DFT results

Crystal, Symmetry, Method, Remark, Mixing energy relative to Ti3RhCo8 and Ti3RhIr8 in the P2/m structure [meV/atom]
Ir3Co5RhTi3, P2/m, DFT-LDA, doubtful: it includes the strain energy of another functional's geometry, -39.82